First-principles data

With r2SCAN+rVV10, we obtain for HgN2I2 (C2/m) a per-atom electron population of the occupied Hg(5d) states of 10, an occupied Hg 5d band center relative to the valence band maximum of -6.19 eV, a per-atom electron population of the occupied N(2p) states of 3.0, an occupied N 2p band center relative to the valence band maximum of -5.64 eV, a per-atom electron population of the occupied I(5p) states of 5.4 and an occupied I 5p band center relative to the valence band maximum of -1.62 eV.
With DFT (r2SCAN), we obtain for MnRhTiTe$_{4}$ (P1) a per-atom electron population of the occupied Mn(3d) states of 5.4, an E$_{F}$-referenced center of mass of the occupied Mn 3d partial DOS of -3.82 eV, a per-atom electron population of the occupied Rh(4d) states of 8.3, an E$_{F}$-referenced center of mass of the occupied Rh 4d partial DOS of -2.94 eV, a per-atom electron population of the occupied Ti(3d) states of 2.9 and an E$_{F}$-referenced center of mass of the occupied Ti 3d partial DOS of -2.22 eV.
With DFT (r2SCAN), we obtain for Mg$_{4}$RuGa$_{5}$ (I4mm) a per-atom electron population of the occupied Ru(4d) states of 7.7, an E$_{F}$-referenced center of mass of the occupied Ru 4d partial DOS of -2.45 eV, a per-atom electron population of the occupied Ga(4s) states of 1.3, an E$_{F}$-referenced center of mass of the occupied Ga 4s partial DOS of -6.26 eV, a per-atom electron population of the occupied Ga(4p) states of 2.5 and an E$_{F}$-referenced center of mass of the occupied Ga 4p partial DOS of -3.22 eV.
With DFT (r2SCAN), we obtain for BaGd$_{2}$PdO$_{5}$ (P4/mbm) a per-atom electron population of the occupied Pd(4d) states of 8.5, an occupied Pd 4d band center relative to the valence band maximum of -2.37 eV, a per-atom electron population of the occupied O(2p) states of 5.0 and an occupied O 2p band center relative to the valence band maximum of -2.52 eV.
Calculations on Sr$_{3}$GeO (Pnma) with r2SCAN+rVV10 yield a per-atom electron population of the occupied Ge(4s) states of 1.7, an occupied Ge 4s band center relative to the valence band maximum of -7.33 eV, a per-atom electron population of the occupied Ge(4p) states of 4.4, an occupied Ge 4p band center relative to the valence band maximum of -1.11 eV, a per-atom electron population of the occupied O(2p) states of 5.4 and an occupied O 2p band center relative to the valence band maximum of -4.18 eV.
With DFT (r2SCAN), we obtain for Sm$_{3}$MnGaS$_{7}$ (P6$_{3}$) a per-atom electron population of the occupied S(3p) states of 4.7 and an occupied S 3p band center relative to the valence band maximum of -2.73 eV.
With r2SCAN+rVV10, we obtain for C2H8N2O3 (Pna21) a per-atom electron population of the occupied C(2p) states of 3.2, an occupied C 2p band center relative to the valence band maximum of -4.70 eV, a per-atom electron population of the occupied H(1s) states of 0.6, an occupied H 1s band center relative to the valence band maximum of -5.47 eV, a per-atom electron population of the occupied O(2p) states of 4.5 and an occupied O 2p band center relative to the valence band maximum of -2.87 eV.
Calculations on Pr$_{2}$MoC$_{2}$ (P4$_{2}$/mnm) with DFT (r2SCAN) yield a per-atom electron population of the occupied Pr(5d) states of 2.2, an E$_{F}$-referenced center of mass of the occupied Pr 5d partial DOS of -2.35 eV, a per-atom electron population of the occupied Mo(4d) states of 4.9, an E$_{F}$-referenced center of mass of the occupied Mo 4d partial DOS of -3.04 eV, a per-atom electron population of the occupied C(2p) states of 3.1 and an E$_{F}$-referenced center of mass of the occupied C 2p partial DOS of -3.19 eV.